Computed values

compound, symmetry, system, method, remark, result
Si-Si bond cleavage in Si(OH)3-SiH3 (a cluster model of silicon) by OH⁻ in aqueous solution, -, "plus 4 explicit H2O, etchant conc. 1 M, proceeding associatively", LC-ωPBE-D3(BJ)/SMD//B3LYP-D4, this method missed its lab check; the change with temperature is unreliable, "log10 of the Eyring rate per bond in s⁻¹ (80 °C, 1 mol/L of etchant) 4.1"
amorphous In-Ga-Zn-O (In:Ga:Zn = 3:1:2), -, "In atom (neighbours O at 2.04, 2.08, 2.08 and 2.14 Å; nearest metal In at 3.24 Å; 4.4 Å from the defect) at an O vacancy (charge +1; the missing O was bonded to 1 In, 1 Ga and 2 Zn; nearest metals In at 1.8 Å, Zn at 2.2 Å, Zn at 2.6 Å, Ga at 3.0 Å and Ga at 3.6 Å)", LAK on r2SCAN geometries, a learned potential made the glass; this form is never the stable one in HSE06, net s spin on the atom (in its PAW sphere) 0.002 electrons; net p spin on the atom (in its PAW sphere) 0.001 electrons; net d spin on the atom (in its PAW sphere) 0.000 electrons
a free-standing (110) film of 8 cation layers cut from monoclinic (P21/c) ZrO2, -, with 1 H2O taken up on each face per 39 Å² cell, r2SCAN on r2SCAN+rVV10 geometries, the same calculation in r2SCAN+rVV10 missed its lab check, "surface energy (mean of both faces, relative to the crystal and free H2O at 0 K) 0.7 J/m²; energy change from the bare film (per H2O taken up, negative if favorable) -1.794 eV"
D023 Al3Zr(114) / 7.7 Cl atoms per nm² / D023 Al3Zr(114) junction, -, "layers listed bottom-up, with close-packed rows aligned and the two leads in twin orientation", r²SCAN, an idealized interface; a lower structure may exist, net Bader charge per area of the Cl -6.4 e/nm²
amorphous In-Ga mixed oxide with a molar In-to-Ga ratio of 3:1, -, "O atom (bonded to 3 In; to 4 In without the defect; 3.77 Å from the defect) at interstitial H (charge -1; as a hydroxyl; nearest metals In at 2.6 Å, In at 2.6 Å, In at 2.6 Å, In at 2.8 Å and In at 3.1 Å)", LAK on r2SCAN geometries, "such values missed their lab check; a learned potential made the glass; it may ionize in a larger cell; metals trap two of the electrons, and in HSE06 such forms are almost never as stable as charge +1; includes a lasting rearrangement of the glass", quadrupole coupling C_Q of ¹⁷O 4.77 MHz
O-loss channel forming GeBr2⁻ in DEA to gaseous GeOBr2, -, -, r2SCAN-D4//ωB97X-D3(BJ), not checked against measurements, thermochemical threshold energy at 0 K 1.83 eV
cubic Rh, Fm-3m, "niobium replacing rhodium at the pure edge (1/2)⟨110⟩ dislocation, slip vector 1/2⟨110⟩ on (111), line sense along ⟨112⟩, one defect per 9.3 Å of dislocation length", GGA-PBEsol, -, distance from Nb to its nearest atom (at the core) 2.63 Å; Löwdin charge of Nb (at the core) 0.27 e; distance of its best site from the core's centre 4.3 Å; excess Voronoi volume of its best site in the clean core 4.8 %
Si0.5Ge0.5(100)-(2×1) with one Cl per dimer atom, -, "etch step (*Si)2(*SiCl)GeCl + Cl2(g) → (*Si)2GeCl2 + *SiCl2 (Cl2 breaking the Ge-Si dimer bond), reactant-state bonds at one Ge centre: r(Ge–Cl) = 2.16 Å, r(Ge–Si) = 2.40/2.41/2.46 Å, cell area = 1.22 nm²", RPBE//r2SCAN+rVV10, not checked against measurements; one random arrangement of the alloy, "adsorption energy before reaction (negative if bound) 0.11 eV; reaction energy (from the separated reactants to the product) -0.02 eV; reaction energy (from the separated reactants to the product, at the best site found) -0.09 eV"